{"compound": "AlN", "system": "Ni substitutional on Al, overall spin moment 3 μB when the defect charge is 0, 2 μB when it is -1", "method": "DD-r2SCAN", "remark": "from an extrapolated curve; such barriers missed their lab check, and real ones can be far lower", "classical capture barrier from the configuration-coordinate curves (hole capture at charge -1) [eV]": 1.30}
{"compound": "pristine Cu(111)", "system": "reaction RuO4 → RuO4* (between the inhibitors) at a full inhibitor layer of benzenethiol (bound by PhSH → C6H5S* + ½ H2; 5.4 per nm²), less one molecule per cell,, simulation cell cross-section 1.48 nm²", "method": "r2SCAN+rVV10", "remark": "not checked against measurements; the adsorbed precursor is ionized, so this holds only at about one per cell; the inhibitors move aside, over an unknown barrier; the top may be a constrained point on the way into the layer", "activation barrier (from the adsorbed state) [eV]": 0.63}
{"compound": "ordered In0.125Al0.875N", "space_group": "#8", "system": "Mo substitutional on Al, alloy with ordered site occupancy, 4b crystallographic site with 4 adjacent nitrogen atoms, 1.90 Å away on average", "method": "HSE06", "highest stable charge [e]": 3, "lowest stable charge [e]": -1}
{"compound": "bare RuAl (110) substrate", "system": "surface Ru atom (bonded to 6 Al and 4 Ru, and to 2 C and Ru of the adsorbate; 0.3 Å above the adsorbate-free surface's top heavy atom) beside reacted RuCp2 (split into C10H9Ru (on Al and Ru) and H (on Ru)), adsorbate coverage of 1.00 per nm²", "method": "RPBE ΔSCF on r2SCAN+rVV10 geometries", "remark": "its lab check passed, but had no case like this; its calibration, in a metal, may not carry over; other products may be lower", "core-level Ru 3d5/2 binding energy (from the Fermi level, calibrated to one measured line) [eV]": 279.14}
{"compound": "dried amorphous SiO2, with strained, exposed Si and 1.4 free OH per nm²", "system": "full inhibitor layer of (dimethylamino)trimethylsilane (bound by SiMe3(NMe2) → SiC3H9* + C2H6N*, opening a bond of the surface), 1.45 nm² cell, 0.7 molecules per nm²", "method": "r2SCAN+rVV10", "remark": "one more molecule would fit; one patch of a glass that a learned potential made; the slab has a lower form", "fraction of the surface covered by the molecules' van der Waals spheres": 0.36, "diameter of the widest opening [Å]": 7.0, "mean height of the molecules' top atoms above the surface [Å]": 3.1}
{"compound": "gaseous CHF2Cl", "system": "name: chlorodifluoromethane", "method": "PBE0-D3(BJ)//ωB97X-D3(BJ)", "remark": "not checked against measurements; not a one-electron transition, so may not be a spectrum's first strong band", "anion vertical detachment energy (the anion is in loosely held pieces) [eV]": 3.85}
{"compound": "single Ir adatom at an A-type step on Ir(111) with Ag in every other edge site", "method": "PBEsol", "remark": "the same calculation in r2SCAN+rVV10 missed its lab check on barriers; the adatom is metastable, as it's lower once it enters or rearranges the surface; the added element's arrangement is assumed", "hopping barrier on the upper terrace [eV]": 0.633, "hopping barrier along the step's foot [eV]": 1.317, "barrier for descending the step by a hop, from its upper edge [eV]": 1.509, "Ehrlich-Schwoebel barrier by a hop (descent saddle less terrace saddle) [eV]": 0.705, "barrier for descending the step by exchange, from its upper edge [eV]": 0.548, "Ehrlich-Schwoebel barrier by exchange (descent saddle less terrace saddle) [eV]": -0.255}
{"compound": "gaseous Mo(C2H4)(CO)4", "system": "name: tetracarbonyl(ethylene)molybdenum", "method": "binary-encounter-Bethe (BEB) theory on Hartree-Fock orbitals with an ωB97M-V threshold", "remark": "not checked against measurements; Hartree-Fock's electronic state may differ from DFT's", "electron-impact ionization rate coefficient (Maxwellian electrons, kT = 2 eV) [m³/s]": 9.1e-16, "electron-impact ionization rate coefficient (Maxwellian electrons, kT = 3 eV) [m³/s]": 5.3e-15, "electron-impact ionization rate coefficient (Maxwellian electrons, kT = 5 eV) [m³/s]": 2.8e-14, "electron-impact ionization rate coefficient (Maxwellian electrons, kT = 10 eV) [m³/s]": 1.3e-13}
{"compound": "a-InGaZnO (In:Ga:Zn = 2:1:2)", "system": "12 non-hydroxyl O atoms (those within 4 Å of the defect) at interstitial H (charge +1; as a hydroxyl; nearest metals In at 2.5 Å, In at 2.7 Å, In at 2.8 Å, Zn at 2.8 Å and In at 2.9 Å)", "method": "r2SCAN", "remark": "not checked against measurements; a learned potential made the glass; includes a lasting rearrangement of the glass; without the cell's charged background, about 0.2 eV higher per unit of positive charge", "mean initial-state O 1s binding-energy shift (relative to the same atoms without the defect) [eV]": 0.08}
{"compound": "a-InGaZnO (In:Ga:Zn = 1:1:2)", "system": "O atom (neighbours Ga at 1.87 Å (which has 4 O), In at 2.06 Å (5 O), In at 2.18 Å (4 O); 2.77 Å from the defect) at an O vacancy (charge +1; the missing O was bonded to 3 In and 1 Zn; nearest metals In at 2.0 Å, Zn at 2.0 Å, In at 2.4 Å, In at 2.8 Å and Zn at 3.7 Å)", "method": "r2SCAN", "remark": "a learned potential made the glass; this form is never the stable one in HSE06", "net s spin on the atom (in its PAW sphere) [electrons]": 0.012, "net p spin on the atom (in its PAW sphere) [electrons]": 0.061}
{"compound": "wurtzite BeO", "system": "Ni substitutional on Be", "method": "r2SCAN with HSE06 band edges", "remark": "the carriers may be the host's own; a charge may not be stable; this method missed its lab check", "highest stable charge [e]": 2}
{"compound": "a-InGaZnO (In:Ga:Zn = 5:1:3)", "system": "O atom (bonded to 4 In and 1 Zn; to 3 In and 1 Zn without the defect; 3.00 Å from the defect) at interstitial H (charge -1; as H on metal; nearest metals In at 1.8 Å, Ga at 2.0 Å, Ga at 2.6 Å, Zn at 2.8 Å and In at 3.4 Å)", "method": "LAK on r2SCAN geometries", "remark": "such values missed their lab check; a learned potential made the glass; usually not the lowest form at this charge", "quadrupole coupling C_Q of ¹⁷O [MHz]": 3.08}